DFT results

HSi3Y5 (No. 193) (r2SCAN-relaxed structure) was studied in LAK (remark: a lower, magnetic state may exist), where its Fermi velocity averaged over the Fermi surface equals 2.97 ×10⁵ m/s.
An O atom (bonded to 1 In, 1 Ga and 2 Zn; 3.97 Å from the defect) at an O vacancy holding two H (charge 0; as two H on metals; the missing O was bonded to 2 In and 1 Zn; nearest metals In at 2.0 Å, In at 2.4 Å, Zn at 3.2 Å, Ga at 3.3 Å and Ga at 3.6 Å) in amorphous InGaZnO4 was studied in LAK on r2SCAN geometries (remark: such values missed their lab check; a learned potential made the glass), where its ¹⁷O quadrupole coupling C_Q (eQV_zz/h) equals 2.55 MHz.
SiH3CH3 on the Ru/Si-terminated CsCl-type RuSi(110) surface was studied in rev-vdW-DF2 (remark: this method missed its lab check), where its adsorption energy E_ads (negative = bound) equals -1.65 eV and its E_form (ref. CH4(g), SiH4(g), H2(g)) equals -1.41 eV.
Within r²SCAN, an O atom (bonded to 3 In and 1 Zn; 3.52 Å from the defect) at an O vacancy (charge +2; the missing O was bonded to 1 In and 3 Zn; nearest metals Zn at 2.1 Å, In at 2.2 Å, Zn at 2.3 Å, Zn at 2.4 Å and In at 3.4 Å) in amorphous oxide of In and Zn in the atomic ratio 1:3 (remark: such values missed their lab check; a learned potential made the glass; includes a lasting rearrangement of the glass) is found to have a ¹⁷O quadrupole coupling C_Q (eQV_zz/h) of 2.61 MHz and an asymmetry parameter of the nuclear quadrupole interaction of 0.65.
Within rev-vdW-DF2, MoOF4 adsorbed on the Mo (111) facet (remark: some starts fell apart, so it may be short-lived) is found to have a ΔE_ZPE upon adsorption of -0.01 eV, a net Bader charge of the adsorbate of -2.07 e, an adsorption-induced work function shift Δφ for a surface area of 1.2 nm² per adsorbate of 0.97 eV and a largest harmonic frequency of the adsorbed species of 590 cm-1.
ε-InNi (r2SCAN-relaxed structure) was studied in PBEsol, where its Fermi velocity averaged over the Fermi surface equals 6.79 ×10⁵ m/s.
Within r2SCAN with HSE06 band edges, a rhodium substitutional on hafnium in m-HfO2 (chemical potentials referenced to the elemental phases) (remark: not checked against measurements) is found to have a formation energy with the Fermi level at midgap of 9.39 eV and a most stable charge state with the Fermi level at midgap of -1 e.
The removal of one surface atom as PtH(g) on clean Pt(111) surface after uptake of 5.0 H atoms/nm² (surface unit cell of 0.80 nm²) was studied in rev-vdW-DF2//r2SCAN+rVV10 (remark: not checked against measurements; an upper bound; r2SCAN+rVV10's magnetism here may be an artefact), where its lowest removal energy found among the sites, with any ligands supplied by the surface equals 6.00 eV.
a single gas-phase pair of neutral Br and Hf atoms (lowest potential curve found, separated-atom asymptote set to zero) was studied in scalar-relativistic MP2 (remark: not checked against measurements; lacks spin-orbit coupling, which matters here), where its interaction potential at an internuclear distance of 1.1 Å equals 129.7 eV, its interaction potential at an internuclear distance of 1.2 Å equals 84.55 eV, its interaction potential at an internuclear distance of 1.3 Å equals 55.40 eV, its interaction potential at an internuclear distance of 1.4 Å equals 35.33 eV, its interaction potential at an internuclear distance of 1.5 Å equals 21.90 eV and its interaction potential at an internuclear distance of 1.6 Å equals 12.84 eV.
Within RPBE-D3//r2SCAN+rVV10, HfCl4 adsorbed on GaN(0001), with three F for every four top Ga atoms (coverage 0.95 per nm², intact) (remark: not checked against measurements; the slab has an unscreened polarization field; a bond of the surface opens) is found to have an adsorption energy (negative if bound) of -2.28 eV.
An O atom (bonded to 2 In and 2 Zn at 1.95 to 2.21 Å) in amorphous mixed oxide of indium, gallium and zinc in the atomic proportions 1:1:2 (pristine, quenched model 6) was studied in HSE06 on r2SCAN geometries (remark: such values missed their lab check; a learned potential made the glass), where its ¹⁷O quadrupole coupling C_Q (eQV_zz/h) equals 2.27 MHz.
Within TASK on r2SCAN geometries, Ge (Fd-3m) with P on 3.12% of the Ge sites (1.4×10²¹ cm⁻³) (periodic array of neutral dopants, at the undoped r2SCAN lattice, no spin-orbit coupling, conduction band edge taken at L) (remark: not checked against measurements) is found to have a zone-folding-corrected Fermi velocity ratio vF(doped)/vF(undoped band) of 0.98, a spectral weight of the unfolded band at the Fermi surface of 85 %, a P-derived fraction of the band at the Fermi level EF of 8.9 % and a projection of the pristine host band onto the atom the dopant replaces, at the Fermi surface of 3.1 %.
A full inhibitor layer of (dimethylamino)dimethyl(octyl)silane (bound by SiMe2(nOct)(NMe2) + H* → SiC10H23* + C2H7N) on amorphous SiO2 with 4.1 OH per nm² (1.45 nm² cell, 2.8 molecules per nm²) was studied in r2SCAN+rVV10 (remark: this method missed its lab check on layers' densities and losses; one patch of a glass that a learned potential made; the slab has a lower form), where its reaction energy per molecule, averaged over the layer equals -1.22 eV and its adsorption reaction energy of the weakest-bound molecule in the layer (negative = exothermic) equals -1.33 eV.
Within r2SCAN + a Boltzmann size-effect model, Au2Si2Y (No. 139) (grain-boundary-free, perfectly rough surfaces (p = 0), orientationally averaged) (remark: not checked against measurements; its bulk resistivity comes from a calculation that missed its lab check) is found to have a ρ(295 K) of a square wire, w = h = 5 nm of 52.1 μΩ·cm, a ρ(295 K) of a square wire, w = h = 10 nm of 35.0 μΩ·cm, a ρ(295 K) of a square wire, w = h = 20 nm of 26.3 μΩ·cm and a ρ(295 K) of a square wire, w = h = 50 nm of 21.3 μΩ·cm.
Within r2SCAN+rVV10, a surface Rh atom (bonded to 9 Rh, and to Cl of the adsorbate; level with the adsorbate-free surface's top heavy atom; one of 2 alike) beside reacted AlCl3 (split into AlCl2 (on Rh) and Cl (on Rh)) on uncovered (111) face of rhodium (adsorbed at an areal density of 1.01/nm²) (remark: other products may be lower) is found to have a shortest Rh–Rh bond length of 2.62 Å, a longest Rh–Rh bond length of 2.76 Å and a Rh(surface)-Cl(adsorbate) bond distance of 2.42 Å.
Within r²SCAN, an In atom (bonded to 6 O; 3.91 Å from the defect) at an O vacancy holding one H (charge -1; as H on metal; the missing O was bonded to 4 In; nearest metals In at 1.7 Å, In at 1.9 Å, In at 2.2 Å, In at 3.1 Å and In at 3.7 Å) in amorphous mixed oxide of indium, gallium and zinc in the atomic proportions 10:1:1 (remark: not checked against measurements; a learned potential made the glass; it may ionize in a larger cell; metals trap two of the electrons, and in HSE06 such forms are almost never as stable as charge +1; without the cell's charged background, about 0.2 eV higher per unit of positive charge; with the core hole its sign may differ) is found to have an initial-state chemical shift of the In 1s binding energy from its mean in the defect-free film of 0.04 eV and an initial-state In 1s core-level shift (CLS) from the same atom's binding energy in the pristine structure of 0.01 eV.
CH3NCH* → CH3NC* + H* on Cu(111) was studied in RPBE//rev-vdW-DF2 (remark: not checked against measurements), where its reaction energy with each species adsorbed separately equals -0.06 eV.
A nitrogen substitutional on oxygen in c-In2O3 (charge +3, spin 1, about C1 symmetry, nucleus: N with 1 O at 1.26 Å and 1 In at 2.32 Å, part of the defect and with the most spin) was studied in r2SCAN on HSE06 geometries (remark: in a test radical the isotropic part was over 25% off the all-electron value), where its ¹⁴N isotropic hyperfine coupling constant equals 35.9 MHz and its ¹⁴N anisotropic hyperfine constant b (A∥ = a + 2b) equals -17.3 MHz.
Within PBEsol, PbTiO3 crystallized in a perovskite lattice ((001) film at +2% biaxial strain, space group Amm2, pseudocubic axes a ≤ b, single domain at 0 K and fixed strain) (remark: the same calculation in r2SCAN+rVV10 missed its lab check; the cell is polar, so this may be a frozen ferroelectric's response) is found to have a lowest principal static dielectric constant of 25.4, a principal static dielectric constant ε2 (ε1 ≤ ε2 ≤ ε3) of 121 and a largest principal zero-frequency dielectric constant of 338.
A magnesium substitutional on gallium in corundum-type Ga2O3 (q = -1, n_def = 1 × 10²⁰ cm⁻³, no scattering by free carriers) was studied in HSE06 (partly with r2SCAN force constants) + T-matrix and Boltzmann transport (remark: the same calculation in r2SCAN missed its lab check on dopants that give free carriers), where its average phonon-defect scattering rate at 1.5 THz due to the mass difference only equals 0.099 ns⁻¹, its average phonon-defect scattering rate at 2 THz due to the mass difference only equals 0.32 ns⁻¹, its average phonon-defect scattering rate at 3 THz due to the mass difference only equals 1.8 ns⁻¹, its average phonon-defect scattering rate at 4 THz due to the mass difference only equals 8.7 ns⁻¹, its average phonon-defect scattering rate at 6 THz due to the mass difference only equals 36 ns⁻¹ and its average phonon-defect scattering rate at 8 THz due to the mass difference only equals 46 ns⁻¹.
Within ωB97M-V/SMD//B3LYP-D4, the aqueous cleavage of the Ge-Si bond of Ge(OH)2F-SiH3 (a cluster model of SiGe) by HF2⁻ (3 further explicit waters, etchant at 1 mol/L, an alternative to the lowest path found, associative path) (remark: this method missed its lab check; ωB97M-V's barriers for Ge and SiGe are far above those from measured etch rates) is found to have a Δ‡G at 25 °C (greatest increase from the reactants or any preceding local minimum) of 159.0 kJ/mol.
interstitial H in non-crystalline In-Zn oxide of metal ratio In:Zn = 1:5 (150-atom model no. 3) was studied in r2SCAN + transition-state theory (remark: a learned potential made the glass; not checked against measurements), where its H/D diffusivity ratio, DH/DD, at 100 °C equals 1.9, its H/D diffusivity ratio, DH/DD, at 200 °C equals 1.7, its H/D diffusivity ratio, DH/DD, at 300 °C equals 1.6 and its H/D diffusivity ratio, DH/DD, at 400 °C equals 1.5.
Within binary-encounter-Bethe (BEB) theory on Hartree-Fock orbitals with an ωB97M-V threshold, gaseous Hf(OEt)2 (name: diethoxohafnium) (remark: not checked against measurements; Hartree-Fock's electronic state may differ from DFT's) is found to have an electron-impact total ionization cross section (TICS) at 8 eV of 0.823 Å², an electron-impact total ionization cross section (TICS) at 10 eV of 1.85 Å², an electron-impact total ionization cross section (TICS) at 12 eV of 2.65 Å², an electron-impact total ionization cross section (TICS) at 15 eV of 4.33 Å², an electron-impact total ionization cross section (TICS) at 20 eV of 7.91 Å² and an electron-impact total ionization cross section (TICS) at 30 eV of 13.2 Å².
polar orthorhombic (Pca21) Hf0.5Zr0.5O2 with S on 6.25% of the anion sites (zero external stress, random alloy modelled by one Hf16Zr16O60S4 SQS) was studied in r²SCAN, where its mean static k value at fixed strain equals 26.3, its static relative permittivity εr along the long axis a at constant strain equals 22.9, its constant-strain static dielectric constant, b-axis component equals 26.1 and its εc at fixed strain (static, polar axis) equals 29.9.
polar orthorhombic HfO2 (Pca2₁) with N on 3.12% of anion sites, charge-compensated by vacancies on 1.56% of O sites (epitaxial (111) film, in-plane biaxial strain of -2%, Hf32O61N2 supercell) was studied in r²SCAN (remark: not checked against measurements), where its a-axis lattice parameter equals 5.205 Å, its lattice constant b equals 4.996 Å and its cell parameter c equals 5.048 Å.
a single gas-phase pair of neutral Na and Y atoms (energy: CM frame, scattering: classical, potential: repulsive part, state: lowest found) was studied in scalar-relativistic r2SCAN (remark: not checked against measurements), where its elastic momentum-transfer cross section Qm at 100 eV equals 3.47 Å², its elastic momentum-transfer cross section Qm at 300 eV equals 1.90 Å², its elastic momentum-transfer cross section Qm at 1000 eV equals 0.942 Å² and its elastic momentum-transfer cross section Qm at 3000 eV equals 0.429 Å².
the gas-phase dissociation InMe(OiPr)⁺ → In(OiPr) + CH3⁺ was studied in ωB97M-V//ωB97X-D3(BJ) (remark: not checked against measurements), where its fragmentation energy at 0 K equals 4.06 eV.
Within r²SCAN, an additional O atom in a-Ta4N (mean over cells, at the highest saddle of the easiest endless path) (remark: a learned potential made the glass) is found to have a distance from O to the nearest host atom of 2.01 Å and a coordination number of O of 4.
B at the coincidence interface of Ir(111) with O-terminated α-quartz SiO2(0001) (one solute atom per 0.83 nm², matched at 13:4 surface cells, rotated by 13.9°, SiO2 strained by -0.4% and -0.4%) was studied in r²SCAN (remark: not checked against measurements; an idealized interface, with no sites tried inside the SiO2; the partner has distorted; a lower, rearranged form isn't counted; the fracture surfaces are metastable; the bare oxygen-rich face may have a lower form), where its EFS^seg, bulk Ir interstitial site to Ir fracture surface (negative if bound) equals -1.39 eV.
the aqueous-phase hydrolysis of the Y-O linkage by water in the YCl2(H2O)-OY(OH)2(H2O) cluster representing Y2O3 (pure-water hydrolysis, 3 explicit water molecules added) was studied in PBE0-D3(BJ)/SMD//B3LYP-D4 (remark: this method missed its lab check; the metal has fewer neighbors than in many solids, so may react far more easily than its film; the metal may hold too few waters; ωB97M-V's barriers on metals are below measured ones; forms with a further bridge, which can be much lower, were left out), where its Δ‡G at 25 °C (greatest increase from the reactants or any preceding local minimum) equals 37.6 kJ/mol and its log10 of the per-bond transition state theory rate in s⁻¹ at 25 °C in pure H2O equals 6.2.
An O dangling bond (backed by one Si) (charge -1; 0.7 Å into the amorphous SiO2 from the interface; nearest its centre are O at 0.0 Å, Si at 1.5 Å and O at 2.7 Å) in a stack of a-SiO2/ML-MoS2 was studied in PBEsol on HSE06+D3(BJ) geometries (remark: atoms' shifts narrowly missed their lab check; one small model of the interface), where its initial-state O 1s BE with the defect minus that without it, for one atom 0.0 Å from the defect center equals -3.25 eV, its initial-state Si 2p BE with the defect minus that without it, for one atom 1.5 Å from the defect center equals -1.90 eV, its change in O 1s binding energy on introducing the defect (initial-state model, 3-atom average at 2.7 Å from the defect centre) equals -1.17 eV, its initial-state S 2p BE with the defect minus that without it, for one atom 2.7 Å from the defect center equals -0.44 eV, its initial-state S 2p BE with the defect minus that without it, for one atom 2.8 Å from the defect center equals -0.57 eV and its initial-state S 2p BE with the defect minus that without it, for one atom 3.4 Å from the defect center equals -0.43 eV.
A surface Si atom (bonded to 4 Ni and Si, and to O of the adsorbate; 0.1 Å above the adsorbate-free surface's top heavy atom) beside adsorbed atomic O on NiSi(010) (clean surface, Pnma indexing, b = shortest axis) (adsorbed at an areal density of 0.89/nm²) was studied in PBEsol ΔSCF on r2SCAN+rVV10 geometries (remark: its lab check passed, but had no case like this; the thin slab distorts; the surface is metastable, as it has a lower form; a bond of the surface opens), where its silicon 2p3/2 electron binding energy below the Fermi level after calibration against a single experimental peak equals 100.04 eV and its Si 2p3/2 BE shift from the substrate signal equals 0.28 eV.